Calculated properties

- cubic AlMo3 [Pm-3n, No. 223], oxygen interstitial defect (O_i): RPBE + defect scattering theory (remark: not checked against measurements) specific residual resistivity (dilute limit) 23.8 μΩ cm per at.%
- reaction Ta((CH3)3CN)(N(CH3)2)* → Ta((CH3)3CN)* + N(CH3)2* on Si-terminated TaSi2(10-12): harmonic transition-state theory on r2SCAN+rVV10//rev-vdW-DF2 (remark: the same calculation in rev-vdW-DF2 missed its lab check on barriers; the barrier may be too low, as DFT didn't follow the whole path) log10 of the forward rate constant in s⁻¹ at 200 °C -0.4, log10 of the forward rate constant in s⁻¹ at 300 °C 1.8, log10 of the forward rate constant in s⁻¹ at 400 °C 3.3, log10(k_rev/s⁻¹) at 300 °C, per site at unit coverages 5.1